DFT results

Task: estimate the PBEsol result for interfacial diffusion of H at the Rh(111)/TaN(0001) coincidence interface with N-terminated WC-type TaN (periodic interface cell with 16:13 surface cells, 13.9° between the lattices, TaN strain 1.5% × 1.5%) (remark: the same calculation in r2SCAN missed its lab check; an idealized interface).
Answer: migration barrier of the interstitial H (along [-101]) 0.41 eV and migration barrier of the interstitial H (along [1-21]) 0.41 eV